monoclinic AlNbO4 by G0W0@r²SCAN (remark: or more) => maximum eigenvalue of the G0W0 electron effective mass tensor 50 m0